| Compound | Space group | Case | Method | Remark | Largest local spin magnetic moment μ_spin [μ_B] |
|---|---|---|---|---|---|
| InGaZnO4 | R3m, No. 160 | iridium substitutional on gallium, 1 in every 4 substituted | HLE16 | doubtful: differences from other cells or methods may come from unequal k-meshes, smearings or other settings | 1.492 |